DFT results

formula; space group; system; method; remark; result
YAG (Al5O12Y3); -; N in an interstitial position (N_i); r2SCAN; this charge state isn't settled; "Bader charge of the N atom in charge state +3 0.47 e; Bader charge of the N atom in charge state +2 0.19 e; Bader charge of the N atom in charge state 0 -0.82 e; Bader charge of the N atom in charge state -1 -1.31 e; Bader charge of the N atom in charge state -3 -2.18 e"
GeSi3; P-4m2; interstitial N, an ordered alloy; r2SCAN; may be far off, from a poor partition; "Bader charge of the N atom in charge state +1 -2.41 e; Bader charge of the N atom in charge state 0 -2.41 e; Bader charge of the N atom in charge state -1 -2.20 e"
ordered Hf0.5Zr0.5O2; P-1, no. 2; N in an interstitial position (N_i), an ordered alloy; r2SCAN; the guest may have taken a host atom's site; Bader charge of the N atom in charge state -3 -1.73 e
β-MoSi2; P6222; interstitial N; r2SCAN; may be far off, from a poor partition; Bader charge of the N atom in charge state -1 -2.35 e
zinc-blende CdS; -; N in an interstitial position (N_i); r2SCAN; -; "Bader charge of the N atom in charge state +1 -1.19 e; Bader charge of the N atom in charge state 0 -1.14 e"
wurtzite BeO; P63mc, no. 186; N dopant on an O site (N_O); r2SCAN; -; "Bader charge of the N atom in charge state +4 0.06 e; Bader charge of the N atom in charge state +3 -0.21 e; Bader charge of the N atom in charge state +2 -0.76 e; Bader charge of the N atom in charge state +1 -1.13 e; Bader charge of the N atom in charge state 0 -1.81 e; Bader charge of the N atom in charge state -1 -2.50 e"
indium phosphide (InP); -; N in an interstitial position (N_i); r2SCAN+rVV10; -; Bader charge of the N atom in charge state 0 -1.79 e
normal spinel Al2MgO4; -; N in an interstitial position (N_i); r2SCAN; -; "Bader charge of the N atom in charge state +3 0.35 e; Bader charge of the N atom in charge state +1 -0.36 e; Bader charge of the N atom in charge state 0 -0.89 e; Bader charge of the N atom in charge state -1 -1.43 e; Bader charge of the N atom in charge state -3 -2.44 e"
In3AlAs4; P-43m; N on As's site, an ordered alloy; r2SCAN+rVV10; -; Bader charge of the N atom in charge state 0 -1.74 e
monoclinic HfO2; P21/c; N on O's site, on the 4e site with 3 Hf + 1 O neighbours at a mean 2.19 Å; r2SCAN; this charge state isn't settled; Bader charge of the N atom in charge state +3 -0.18 e
(000-1) face of 4H-SiC terminated by hydrogen; -; neutral N atom on Si's site, 0.98 nm² cell; r2SCAN+rVV10; charges from the smooth valence density; Bader charge of the N atom (in the sixth atomic layer) -0.70 e
N interstitial in a monoclinic HfO2(010) stack sandwiched between TiN(001) electrodes, with 7.5 more O atoms per nm²; -; in the electrode's outer plane at interface 1, 9.4×10¹³ per cm²; HSE06; one site in one model; QTAIM atomic charge of N -1.01 e
lead zirconium titanium oxide (Pb2ZrTiO6); R3m, no. 160; N in an interstitial position (N_i); r2SCAN; the guest may have taken a host atom's site; Bader charge of the N atom in charge state -3 -1.51 e
magnesium oxide (MgO); -; N in an interstitial position (N_i); r2SCAN; the guest may have taken a host atom's site; Bader charge of the N atom in charge state -3 -2.43 e
interstitial N in a heterostructure of monoclinic HfO2(001) between Ti3AlC(001) electrodes; -; in the electrode's outer plane at interface 1, 7.5×10¹³ per cm²; HSE06; "one site in one model; run without spin"; QTAIM atomic charge of N -2.22 e
gamma-InSe; -; N dopant on a Se site (N_Se), on the 3a site with 3 In neighbours at a mean 2.65 Å; r2SCAN+rVV10; -; "Bader charge of the N atom in charge state 0 -1.29 e; Bader charge of the N atom in charge state -1 -1.39 e"
zinc oxide (ZnO); -; N in an interstitial position (N_i); r2SCAN; -; "Bader charge of the N atom in charge state +1 -0.19 e; Bader charge of the N atom in charge state 0 -0.51 e"
zinc-blende GaAs; F-43m; interstitial N; r2SCAN; -; "Bader charge of the N atom in charge state +1 -1.52 e; Bader charge of the N atom in charge state -1 -1.54 e"